DFT results

crystal; symmetry; method; computed band gap by G0W0, before the exciton [eV]
Zr3WN6; Cmc21, orthorhombic; G0W0 from r2SCAN, before the exciton; 2.56
Ca3Al2Ge3O12; Ia-3d, cubic; G0W0 from r2SCAN, before the exciton; 6.82
BaAl2GeS6; P1; G0W0 from r2SCAN, before the exciton; 4.62
Hg2Cd2ZnSe5; C2; G0W0 from r2SCAN, before the exciton; 0.94